Compound, System, Functional, Remark, Result
boron–carbon neutral-atom pair in isolation, "stationary C atom bombarded by B at the stated lab energy, classical treatment, repulsive wall only, lowest state found", scalar-relativistic r2SCAN, not checked against measurements, nuclear stopping cross section (at 190 eV) 99.3 eV Å²; nuclear stopping cross section (at 570 eV) 128 eV Å²; nuclear stopping cross section (at 1900 eV) 147 eV Å²; nuclear stopping cross section (at 5700 eV) 133 eV Å²
a-In-Zn-O (cation ratio In:Zn = 1:2), "O atom (bonded to 1 In and 3 Zn; 2.86 Å from the defect) at interstitial H (charge +1; as a hydroxyl; nearest metals Zn at 2.4 Å, Zn at 2.6 Å, Zn at 2.6 Å, Zn at 2.6 Å and Zn at 2.7 Å)", LAK on r2SCAN geometries, such values missed their lab check; a learned potential made the glass; the structure isn't a minimum in HSE06, quadrupole coupling C_Q of ¹⁷O -1.97 MHz